Computed values

When RuSb (Pnma) is calculated with TM, the calculated band gap Eg is 0.00 eV. Measurements on RuSb (Pnma) find a band gap of 0 eV (a metal, no gap). When B3C2ErGd (Pmmm) (2 + 2 superlattice) is calculated with SevenNet-0 (machine-learned potential), the shear modulus (VRH average) is 44.14 GPa, the Young's modulus E in the Hill approximation is 117.4 GPa, the polycrystalline Poisson's ratio ν (Hill average) is 0.330, the vL (polycrystal) is 4.828 km s⁻¹, the vt (polycrystal) is 2.431 km s⁻¹ and the θD^el is 353.5 K. We ran PBEsol on InGa2AsPSb (Pmn21) (2 + 2 superlattice) and found that its mean atomic volume is 25.3 Å³/atom. When PdPtScZn (I-4m2) is calculated with MACE-MPA-0 (machine-learned potential), the mean atomic volume is 16.1 Å³/atom. When LaAuAlGa2 (Imm2) is calculated with MACE-MPA-0 (machine-learned potential), the shear modulus (VRH average) is 39.34 GPa, the Young's modulus E in the Hill approximation is 101.1 GPa, the highest Γ-point phonon frequency of the simulation cell is 267.5 cm^-1, the polycrystalline Poisson's ratio ν (Hill average) is 0.285, the vL (polycrystal) is 4.057 km s⁻¹ and the vt (polycrystal) is 2.225 km s⁻¹. We ran MACE-MPA-0 (machine-learned potential) on CoGeMn (P63/mmc) and found that its mean atomic volume is 12.6 Å³/atom. When AlBi4InSr2 (P4/mmm) (1 + 1 superlattice) is calculated with LDA (remark: doubtful: it includes the strain energy of another functional's geometry), the formation energy is -0.40 eV/atom. When ordered Ta0.5Nb0.5Co2 (F-43m) (1 + 1 superlattice) is calculated with r2SCAN, the mean atomic volume is 12.4 Å³/atom.